DFT results

Formula & Symmetry & Theory & Result \\
\hline
orthorhombic Sc4SeS3 & Cmmm, no. 65 & r²SCAN & imaginary dielectric function ε2 (interband only) at 0.5 eV 22; imaginary dielectric function ε2 (interband only) at 0.75 eV 52; imaginary dielectric function ε2 (interband only) at 1 eV 28; imaginary dielectric function ε2 (interband only) at 1.25 eV 15; imaginary dielectric function ε2 (interband only) at 1.5 eV 8.5; imaginary dielectric function ε2 (interband only) at 2 eV 4.7 \\
LaNiCuIn5 & Imm2 & r²SCAN & imaginary dielectric function ε2 (interband only) at 3 eV 18; imaginary dielectric function ε2 (interband only) at 5 eV 6.5 \\
tetragonal InNi2Y2 & P4/mbm, no. 127 & r²SCAN & imaginary dielectric function ε2 (interband only) at 3 eV 11; imaginary dielectric function ε2 (interband only) at 5 eV 6.5 \\
rhombohedral Al9Sr5 & R-3m, no. 166 & r²SCAN & imaginary dielectric function ε2 (interband only) at 0.5 eV 36; imaginary dielectric function ε2 (interband only) at 0.75 eV 42; imaginary dielectric function ε2 (interband only) at 1 eV 39; imaginary dielectric function ε2 (interband only) at 1.25 eV 30; imaginary dielectric function ε2 (interband only) at 1.5 eV 21; imaginary dielectric function ε2 (interband only) at 2 eV 21 \\
tetragonal Al3Y5C4 & P4/mbm, no. 127 & r²SCAN & imaginary dielectric function ε2 (interband only) at 0.5 eV 10; imaginary dielectric function ε2 (interband only) at 0.75 eV 17; imaginary dielectric function ε2 (interband only) at 1 eV 12; imaginary dielectric function ε2 (interband only) at 1.25 eV 10; imaginary dielectric function ε2 (interband only) at 1.5 eV 9.7; imaginary dielectric function ε2 (interband only) at 2 eV 14 \\
orthorhombic Ca6Si5N2 & Pmmn, no. 59 & r²SCAN & imaginary dielectric function ε2 (interband only) at 3 eV 10; imaginary dielectric function ε2 (interband only) at 5 eV 7.5 \\
monoclinic InPd2Y4Ge4 & C2/m, no. 12 & r²SCAN & imaginary dielectric function ε2 (interband only) at 3 eV 15; imaginary dielectric function ε2 (interband only) at 5 eV 8.6 \\
tetragonal Zn4Sr3Ba & P4/mmm, no. 123 & r²SCAN & imaginary dielectric function ε2 (interband only) at 3 eV 3.6; imaginary dielectric function ε2 (interband only) at 5 eV 3.5 \\